Calculated properties

With DD-PBE0 on HSE06 geometries, we obtain for a silicon dopant on a hafnium site complexed with a calcium dopant on a hafnium site in monoclinic hafnium oxide (space group #14) (charge -1, spin 1/2, about C1 symmetry, nucleus: Hf with 7 O at 1.99 to 2.27 Å, 2.24 Å from the atom with the most spin) (remark: this charge is never the stable one; the isotropic part lacks core polarization) a ¹⁷⁷Hf Fermi contact hyperfine interaction of -19.9 MHz and a dipolar ¹⁷⁷Hf hyperfine coupling constant T (A∥ = a_iso + 2T) of -0.74 MHz.